Formula; Symmetry; Case; Functional; Remark; Substitution energy [eV]
rhombohedral Ga7AlP2As6; R3m, no. 160; Zn_Ga center (site 4 of 7), 1 in 21; DFT (r2SCAN); doubtful; 0.8
CdZnSeTe; Pmn21; Ga substituting for Zn, 1 in 8; optPBE-vdW; doubtful: it includes the strain energy of another functional's geometry; 0.9